{"formula": "RuLiO₃", "sg": "C2/m, monoclinic", "case": "neutral O vacancy (site 2 of 2), calculated in a cell of 30 atoms", "xc": "MS0", "DOS near E_F (about ±0.4 eV) [states/eV per atom]": 0.448}
{"formula": "Nb₃Ta₃Hf₂C₈", "sg": "C2/m, monoclinic", "xc": "r²SCAN+SOC", "DOS near E_F (about ±0.4 eV) [states/eV per atom]": 0.310}